Calculated properties

* Na3BiSe4 (Cmmm): DFT-PBEsol energy of formation -0.60 eV per atom